DFT results

the titanium germanide Ti2Ge [P4/nmm] was studied in LAK, where its density of states N(E) averaged over approximately EF ± 0.4 eV equals 0.828 states/eV per atom.

Vac_N^{0} (next to 3 Cr and 3 Nb) in niobium molybdenum chromium nitride Nb2MoCrN4 [Pm] (simulation box of 32 atoms) was studied in BEEF-vdW, where its density of states N(E) averaged over approximately EF ± 0.4 eV equals 0.404 states/eV per atom, its degree of spin polarisation around EF equals 3.19 %, its total spin magnetic moment of the cell equals 0.298 μB and its largest on-site spin moment equals 2.416 μB.

Mg_i^{0} in MgV2O6 (magnesium metavanadate) [C2/m] (simulation box of 27 atoms) was studied in DD-r2SCANH (remark: doubtful: the result may have an error that comes from the set-up or the analysis), where its largest on-site spin moment equals 0.795 μB.

the titanium bismuth gallium nitride Ti15BiGa8N8 [P3m1] was studied in HSE12s, where its density of states N(E) averaged over approximately EF ± 0.4 eV equals 0.362 states/eV per atom.

A neutral Ga vacancy in NbPt6Ga [P4/mmm] (32-atom cell, from the pure elements) was studied in PET-OMAD-S (machine-learned potential), where its formation enthalpy equals 1.89 eV.

the Co-Ag-Al compound Co2AgAl2 [R3m] was studied in r2SCAN+rVV10, where its largest on-site spin moment equals 1.659 μB.

The (11-20) surface of CsAuF6 (cesium hexafluoroaurate) [R-3] (11.9 Å thin film) was studied in r2SCAN, where its electron affinity χ equals 6.30 eV.

Vac_N^{0} (site 1 of 2) in YTaN2O [Pmc21] (supercell size: 40 atoms, reference: pure elements) was studied in PBEsol, where its formation enthalpy equals 3.19 eV.